ωB97M-V//ωB97X-D3(BJ) gives gaseous Cu(OMe)2 (name: dimethoxocopper) a Cu 3d character of the excess-electron orbital in the relaxed anion of 54 %, an O 2p character of the excess-electron orbital in the relaxed anion of 27 %, a Cu 4s character of the excess-electron orbital in the relaxed anion of 12 % and an RMS radius of the excess-electron orbital in the relaxed anion of 1.5 Å.